We ran DFT-LDA on ZrMn₂Zn₃ in P4/mmm, tetragonal (-3% biaxial strain in the (001) plane) and found that its mean density of states in a window of roughly ±0.4 eV centred on EF is 0.731 states/eV per atom and its largest local magnetic moment (spin contribution) is 3.143 μB.

When Mo₅Ni₄ in I4/mmm, tetragonal is calculated with r²SCAN, the mean density of states in a window of roughly ±0.2 eV centred on EF is 0.870 states/eV per atom.